Q: What does M06-HF give for CaCd2Sb2 (space group P-3m1) (at 4 GPa)?
A: The theoretical band gap is 5.33 eV.